DFT-HSE06 gives an orthorhombic chromium orthovanadate(112) slab [Cmcm] (2 O termination above O, from the bulk band edges) an E_vac − E_VBM of 8.4 eV.

DFT-HSE06 predicts that a (0001)-oriented surface of beryllia (BeO) [P63/m] (BeO termination above BeO, from the bulk band edges) has an E_vac − E_VBM of 8.5 eV.

DFT-HSE06 gives a HgBeSe2(101) slab [I-42d] (a half-occupied layer of Hg termination above Se, from the bulk band edges) an E_vac − E_VBM of 6.2 eV.

DFT-HSE06 gives a Na2Cu2Si4O11(01-1) slab [P-1] (Cu termination above NaO, from the bulk band edges) an E_vac − E_VBM of 7.1 eV.

DFT-HSE06 gives a (010)-oriented surface of strontium zirconium oxide (SrZrO3) [Cmcm] (Sr2O2 termination above O, from the bulk band edges) an E_vac − E_VBM of 5.1 eV.

DFT-HSE06 gives an ordered Cd0.875Zn0.125Te(110) slab [F-43m] (Cd3ZnTe4 termination above Te, from the bulk band edges) an E_vac − E_VBM of 5.8 eV.

DFT-r2SCAN gives a half-Heusler titanium nickel tin(111) slab [F-43m] (Ti termination above Ni, from the bulk band edges) an E_vac − E_VBM of 3.8 eV.

DFT-r2SCAN predicts that the (010) surface of Cu2GeTeS2 [Imm2] (ending in Cu over S, from the bulk band edges) has an E_vac − E_VBM of 4.6 eV.

DFT-HSE06 gives a Ca6HfO8(100) slab [Fm-3m] (O termination above Ca4O2, from the bulk band edges) an E_vac − E_VBM of 5.4 eV.

DFT-HSE06 gives a (110)-oriented surface of aluminum orthovanadate (AlVO4) [C2221] (O termination above AlVO2, from the bulk band edges) an E_vac − E_VBM of 9.6 eV.

DFT-HSE06 predicts that a CaLaCuSe2S(001) slab [Cmcm] (a half-occupied layer of CaCuS termination above Se, from the bulk band edges) has an E_vac − E_VBM of 5.8 eV.

DFT-r2SCAN predicts that an orthorhombic distrontium silicide(101) slab (Sr termination above Si, from the bulk band edges) has an E_vac − E_VBM of 2.7 eV.

r²SCAN+rVV10 gives the (001) surface of ZnMoTeO6 [P21212] (ending in 2 O over Mo, from the bulk band edges) an E_vac − E_VBM of 8.2 eV.

DFT-HSE06 gives a CdGaSbSe(01-18) slab [R3m] (CdGaSb termination above Se, from the bulk band edges) an E_vac − E_VBM of 5.1 eV.

DFT-r2SCAN gives a (20-1)-oriented surface of lithium dysprosium tetraphosphate (LiDyP4O12) [C2/c] (O termination above O and P, from the bulk band edges) (remark: 4f levels left out) an E_vac − E_VBM of 10.2 eV.

DFT-HSE06 predicts that a (11-20)-oriented surface of CaAl9ZrO15(BO3) [P63/m] (a half-occupied layer of Ca2Zr2B2 termination above O, from the bulk band edges) has an E_vac − E_VBM of 7.3 eV.

r²SCAN+U gives a cubic perovskite potassium nickel trifluoride(210) slab (a half-occupied layer of KF termination above NiF2, from the bulk band edges) an E_vac − E_VBM of 6.6 eV.

DFT-HSE06 gives a BaAgSeF(101) slab [P4/nmm] (Se termination above AgF, from the bulk band edges) an E_vac − E_VBM of 5.3 eV.

DFT-r2SCAN gives a (010)-oriented surface of AIS (AgInS2) [Pna21] (AgInS2 termination above AgInS2, from the bulk band edges) an E_vac − E_VBM of 6.0 eV.

DFT-r2SCAN gives a ZrPN3(22-1) slab [C2/c] (2 N termination above N, from the bulk band edges) an E_vac − E_VBM of 6.4 eV.

DFT-HSE06 gives the (100) surface of C8H12CoN2O4S [Pmc21] (ending in H over N, from the bulk band edges) an E_vac − E_VBM of 6.8 eV.

r²SCAN+rVV10 predicts that an Ag3VSe2S2(201) slab [Cmm2] (V termination above 2 S, from the bulk band edges) has an E_vac − E_VBM of 4.9 eV.

DFT-HSE06 gives an ordered AgGaSe1.5S0.5(110) slab [C2] (Se termination above Ga and Se, from the bulk band edges) an E_vac − E_VBM of 6.2 eV.

DFT-HSE06 predicts that an ordered Mg0.25Cd0.5Zn0.25Te(001) slab [I-4] (Cd (out of MgCd) termination above 2 Te, from the bulk band edges) has an E_vac − E_VBM of 5.6 eV.

DFT-HSE06 predicts that the (10-10) surface of BaSrAs2 [P-62m] (ending in Ba over 2 As, from the bulk band edges) has an E_vac − E_VBM of 3.1 eV.

DFT-HSE06 gives a RbScCr2O8(10-12) slab [P-3m1] (O termination above O and CrO2, from the bulk band edges) an E_vac − E_VBM of 8.6 eV.

DFT-r2SCAN gives a (110)-oriented surface of silver copper sulfide (AgCuS) [Pnma] (Ag termination above Cu2S2, from the bulk band edges) an E_vac − E_VBM of 5.0 eV.

DFT-r2SCAN gives a thallous nitrate-III(100) slab (2 O termination above N, from the bulk band edges) an E_vac − E_VBM of 6.8 eV.

DFT-r2SCAN predicts that an olivine-type magnesium thioaluminate(110) slab (AlS4 termination above Mg, from the bulk band edges) has an E_vac − E_VBM of 7.5 eV.

DFT-HSE06 gives a (010)-oriented surface of barium tetraphosphate (Ba3P4O13) [P-1] (a half-occupied layer of Ba termination above O, from the bulk band edges) an E_vac − E_VBM of 6.7 eV.

DFT-HSE06 gives the (010) surface of K2S3 [Cmc21] (ending in K over K and 2 S, from the bulk band edges) an E_vac − E_VBM of 3.7 eV.

r²SCAN+U gives a (01-1)-oriented surface of W2O2(PO4)(P2O7) [P-1] (O termination above O (out of 3 O), WOP, O, 2 O (out of 3 O) and O, from the bulk band edges) an E_vac − E_VBM of 8.2 eV.